Computed values

## YCl3 in C2/m, monoclinic
r²SCAN+rVV10 results
formation enthalpy: -2.68 eV/atom
lab value: formation enthalpy -1000 kJ/mol, or -2.5911 eV/atom (single crystal, 298 K)

## CuCaSb in P6_3/mmc, hexagonal, electron carriers
r²SCAN + spin-orbit coupling results
remark: The undoped crystal's own electrons and holes change the coefficient by 10 μV/K or more up to 10²⁰ per cm³ at 300 K, up to 10²¹ at 600 K and up to 10²¹ at 900 K, and the second set's often at heavier doping and lower temperature too. Those values hang on the overlap, and on giving electrons and holes the same relaxation time. r2SCAN can close a real gap. HSE06 gives these bands a gap of 0.11 eV
Seebeck coefficient (1e+18 cm⁻³ doping, 300 K): -45 uV/K
Seebeck coefficient (1e+19 cm⁻³ doping, 300 K): -61 uV/K
Seebeck coefficient (1e+20 cm⁻³ doping, 300 K): -129 uV/K
Seebeck coefficient (1e+21 cm⁻³ doping, 300 K): -87 uV/K

## Ru2Si3 in Pbcn
r²SCAN + spin-orbit coupling results
remark: The undoped crystal's own electrons and holes change the coefficient by 10 μV/K or more up to 10¹⁸ per cm³ at 900 K, and the second set's often at heavier doping and lower temperature too. Those values hang on the gap, and on giving electrons and holes the same relaxation time. HSE06 gives these bands a gap of 1.08 eV
intrinsic conductivity normalised by the relaxation time τ at 600 K: 0.0096 ×10¹⁸ per Ω m s
intrinsic conductivity normalised by the relaxation time τ at 900 K: 0.13 ×10¹⁸ per Ω m s

## FeCo2O4 in Imma, orthorhombic
r²SCAN+U results
avg. on-site spring constant k of Co: 316 N/m
avg. on-site spring constant k of Fe: 258 N/m
avg. on-site spring constant k of O: 229 N/m